With r²SCAN, we obtain for Cr1 Hf2 K2 S6 (C2/m) a cohesion energy calculated with SO coupling of 4.79 eV per atom. With r2SCAN+rVV10, we obtain for C4H12Cl9NW3 (P-3m1) a cohesion energy calculated with SO coupling of 3.99 eV per atom. With r2SCAN+rVV10, we obtain for Cl4 F2 K2 Os1 (I4/mmm) a cohesion energy calculated with SO coupling of 3.72 eV per atom. Calculations on Al1 Fe1 Nb1 Os1 (F-43m) with r²SCAN yield a cohesion energy calculated with SO coupling of 5.96 eV per atom.